{"formula": "CsRbLi₂Hg₂S₄", "sg": "Cmm2, no. 35", "xc": "HSE", "CBM effective mass [m0]": 0.54}